Q: What does r²SCAN give for Y2BiO2 (I4/mmm) (+3% uniaxial strain along [100]) (remark: doubtful: the k-mesh, or the interpolation on it, may be too coarse)?
A: The energy relative to the unstrained structure is 3.918 meV atom⁻¹ and the axial stress under uniaxial loading (tensile positive) is 2.440 GPa.

Task: estimate the optPBE-vdW result for Ca5As5P3 (Cm, No. 8).
Answer: energy of mixing ΔE_mix (reference states: Ca5P8 and Ca5As8, both in space group C2/m) -3.645 meV atom⁻¹